First-principles data

Q: What does DFT-r2SCAN give for Cu3W4YO12 (#204) (in the unit cell of YCr4Cu3O12)?
A: The density of states within about 0.4 eV of the Fermi level is 0.382 states/eV per atom, the shear modulus (Hill average) is 55.96 GPa, the Young's modulus (Hill average) is 160.5 GPa, the elastic constant C11 is 645.1 GPa, the elastic constant C12 is 284.3 GPa and the elastic constant C44 is 18.40 GPa.

Q: What does WC give for Mn3C (#62)?
A: The density of states within about 0.4 eV of the Fermi level is 1.134 states/eV per atom.